DFT results

| compound | space group | case | method | remark | result |
|---|---|---|---|---|---|
| FeRh2In | R-3m, #166 | -1% equibiaxial strain in (0001) | mBEEF | not the ground state | density of states N(E) averaged over approximately E_F ± 0.4 eV 0.629 states/eV per atom; largest on-site spin moment 3.480 μ_B |
| WSn3S6Te2 | P3m1 | - | PBEsol | - | density of states N(E) averaged over approximately E_F ± 0.4 eV 0.216 states/eV per atom |
| Ti5VCN5 | P3m1, #156 | - | HSE03 | - | density of states N(E) averaged over approximately E_F ± 0.4 eV 0.343 states/eV per atom |
| AgInSe2 | C2/m, #12 | - | r2SCAN | - | density of states N(E) averaged over approximately E_F ± 0.4 eV 0.274 states/eV per atom |